First-principles data

Q: What does PBEsol on r²SCAN+rVV10 geometries give for a freestanding Hf0.5Zr0.5O2 membrane with (111) faces and 5 cation layers, derived from the polar oIII polymorph (Pca2_1) (polar axis along c, alternating Hf and Zr planes, 3 H2O adsorbed per 45 Å² surface cell on each side) (remark: not checked against measurements; sensitive to the arrangement of H)?
A: The vacuum level offset ΔE_vac (positive polar face minus negative polar face) is -1.62 eV.

Q: What does r²SCAN on r²SCAN+rVV10 geometries give for a freestanding ZrO2 membrane with (101) faces and 8 cation layers, derived from the polar oIII polymorph (Pca2_1) (polar along c, each face carrying 5 H2O per 37 Å² surface cell) (remark: not checked against measurements; it may have no barrier to the lower form; some molecules are loosely bound and turn easily; sensitive to the arrangement of H; only metastable)?
A: The vacuum level offset ΔE_vac (positive polar face minus negative polar face) is -3.58 eV.

Q: What does r²SCAN on r²SCAN+rVV10 geometries give for a freestanding HfO2 membrane with (011) faces and 8 cation layers, derived from the polar oIII polymorph (Pca2_1) (polar axis: c, biaxial strain: +1.5%, adsorbates: none) (remark: not checked against measurements; it may have no barrier to the lower form; only metastable)?
A: The vacuum level offset ΔE_vac (positive polar face minus negative polar face) is -1.72 eV.